{Ca₈Lu₃Y₁}[Mg₄Al₂Sc₂](Si₁₂)O₄₈ (dopant: Ce) was studied in PBEsol, where its lattice parameter a of the host crystal equals 11.990 Å.
{Ca₇Lu₅}[Mg₃Sc₃Al₂](Si₁₀Al₂)O₄₈ (dopant: Ce) was studied in VASP (LDA), where its lattice parameter a of the host crystal equals 11.898 Å, its emission energy E_em equals 2.421 eV and its vibrational broadening at 300 K equals 230 meV.
{Y₉Lu₃}[Ga₈](Al₁₂)O₄₈ (dopant: Ce) was studied in PBEsol, where its lattice parameter a of the host crystal equals 12.079 Å.
Within VASP (PBE), {Y₁₂}[Al₅Ga₃](Al₇Ga₅)O₄₈ (dopant: Ce) is found to have a lattice parameter a of the host crystal of 12.227 Å, an emission energy E_em of 2.452 eV and a vibrational broadening at 300 K of 249 meV.
Within PBEsol, {Ca8Y4}[Hf8](Al12)O48:Ce is found to have a lattice parameter a of the host crystal of 12.407 Å.
{Ca₈Lu₄}[Hf₈](Al₁₂)O₄₈ (dopant: Ce) was studied in VASP (LDA), where its lattice parameter a of the host crystal equals 12.242 Å, its emission energy E_em equals 2.878 eV and its vibrational broadening at 300 K equals 200 meV.